Simulation summary

LAK ΔSCF on r2SCAN geometries predicts that an In atom (with a share of the trapped electrons; neighbours O at 2.02, 2.11, 2.12 and 2.19 Å; nearest metal Zn at 2.96 Å; 2.21 Å from the defect) at an O vacancy holding one H (charge -1; as H on metal; the missing O was bonded to 3 In and 1 Ga; nearest metals Ga at 1.6 Å, In at 2.2 Å, In at 2.4 Å, In at 2.5 Å and Ga at 3.4 Å) in amorphous indium gallium zinc oxide with an atomic ratio of In:Ga:Zn = 2:1:2 (remark: not checked against measurements; a learned potential made the glass; the structure isn't a minimum in HSE06; it may ionize in a larger cell; metals trap two of the electrons, and in HSE06 such forms are almost never as stable as charge +1; without the cell's charged background, about 0.2 eV higher per unit of positive charge) has an In 3d core-level shift (CLS) from the mean In binding energy in the pristine film of -0.24 eV. DFT-r2SCAN gives interstitial O in amorphous Ga-Zn oxide (Ga:Zn = 5:1) (at a site where it rests at charge 0 as a peroxide ion, with O bonded to Ga at 1.93 Å, Ga at 1.95 Å, and O bonded to Ga at 2.02 Å, Ga at 2.04 Å) (remark: a learned potential made the glass; not checked against measurements, and a related check on crystals missed; one site in one model; includes a lasting rearrangement of the glass) a charge-state transition level (0/2−) referenced to the VBM of 0.65 eV. PBEsol ΔSCF on r2SCAN+rVV10 geometries predicts that a C atom (in C9H21O3Ti; bonded to H, O and 2 C; one of 3 alike) of the adsorbed product of the step O-H* + Ti(OiPr)4 → O-Ti(OiPr)3* + iPrOH on hydroxylated α-Al2O3(0001), with 15.3 bridging OH per nm² (coverage 0.73 per nm²) (remark: not checked against measurements; the product may have lower forms) has a core-level C 1s binding-energy shift (relative to C bonded to H, O and 2 C in gaseous Ti(OiPr)4) of -1.58 eV. PBE0-D3(BJ)//ωB97X-D3(BJ) predicts that the polar dissociation of an isolated TaH2F molecule to TaHF⁺ and H⁻ by electron impact (remark: not checked against measurements) has a thermochemical threshold Eth(0 K) of 10.22 eV. LC-ωPBE-D3(BJ)/SMD//B3LYP-D4 gives HCl + SiH2(SiH3)2 → SiH2Cl(SiH3) + SiH4 (in water) (solutes in molecular (undissociated) form, 1 M in pure water, implicit solvation only) (remark: checked against only a few measurements) a Gibbs free energy of reaction at 25 °C of -70.9 kJ/mol. RPA+rSE@PBEsol//r2SCAN+rVV10 gives AlCl3 on NH2/H-terminated Si(100)-(2×1), one of each per dimer, with the NH2 groups all on one side of the dimer row (intact molecule, surface coverage 0.85 nm^-2) (remark: not checked against measurements; counts from the monomer, though the vapour can be largely dimers) a binding energy to the surface (negative if bound) of -2.09 eV. r2SCAN-D4//ωB97X-D3(BJ) predicts that the gas-phase reaction Al(CH3CH(CH3)O)(CH3)2 + Si(OCH3)(OSiH3)3 → Al(OSi(OSiH3)3)(CH3)2 + CH3CH(CH3)OCH3 (second reactant: a molecular model of a methoxy group; surface modeled: silica) (remark: not checked against measurements; the new group bends back onto the metal, which a surface may not allow) has a ΔrH(298 K) of -47.8 kJ/mol. DFT-r2SCAN predicts that an O vacancy (charge +1; the missing O was bonded to 3 In; nearest metals In at 1.9 Å, In at 2.2 Å, In at 2.9 Å, Zn at 3.1 Å and Zn at 3.2 Å) in a-InZnO (In:Zn = 1:5) (remark: not checked against measurements; a learned potential made the glass; it may ionize in a larger cell; this form is never the stable one in HSE06) has a standard deviation of the full EPR spectrum due to In, Ga and H hyperfine splittings of 212.5 mT, an rms width of the whole ESR spectrum from In, Ga and H hyperfine coupling with the dominant nucleus omitted of 102.2 mT and a PR_spin (fraction of cell, ≈150 atoms) of 0.077. LAK on r2SCAN geometries predicts that an O atom (bonded to 2 In and 1 Ga; to 2 In and 2 Ga without the defect; 3.31 Å from the defect) at an O vacancy (charge +2; the missing O was bonded to 1 In, 1 Ga and 2 Zn; nearest metals Zn at 1.8 Å, Zn at 1.8 Å, Ga at 2.7 Å, In at 3.0 Å and Zn at 3.0 Å) in InGaZnO4 quenched into the amorphous state at 3 K ps⁻¹ (remark: such values missed their lab check; a learned potential made the glass; includes a lasting rearrangement of the glass) has a C_Q (e²qQ/h) of ¹⁷O of 2.58 MHz. r2SCAN+rVV10 predicts that initially bare m-ZrO2(-111) after adsorption of 10.5 HF/nm² (surface unit cell of 1.33 nm²) (remark: a rebuilt layer, which a real surface needn't reach) has an initial-state mean Bader charge of the surface oxygen atoms that go on to bond 1 added H of -1.29 e, an average Bader charge on surface O atoms with 1 added H, after surface modification of -1.30 e, an initial mean bond distance to back-bonded Zr neighbours, intact bonds, for surface O that takes up 1 added H of 2.087 Å and a mean d(O–Zr) of intact back bonds, post-modification, surface O with 1 added H of 2.133 Å. DFT-HSE06 predicts that a trivalent silicon defect bonded to three Si atoms near the interface of La-doped HfO2/SiO2 on Si(001) (in the silicon, 0.7 Å away from interface 1 with SiO2, top (001) face) (remark: one site in one model) has a spin-only total magnetic moment of the supercell, charge state 0 of 1 μB, a distance from the Si atom to its nearest bonded neighbour, Si, charge state 0 of 2.319 Å, an IAO atomic charge of Si for the defect in charge state 0 of -0.04 e and a largest Hirshfeld atomic magnetic moment, on Si, in charge state 0 of 0.55 μB. r2SCAN+rVV10 gives HfO2 (polar orthorhombic, No. 29) doped with In and Nb on 3.12% and 3.12% of the cation sites respectively (fully relaxed (zero stress), one Hf30InNbO64 SQS realization, single ferroelectric domain, Voigt axes 1 ∥ long lattice vector and 3 ∥ P counted from fluorite) (remark: not checked against measurements) an elastic tensor component C44 of 97 GPa, an elastic tensor component C55 of 97 GPa and an elastic tensor component C66 of 139 GPa.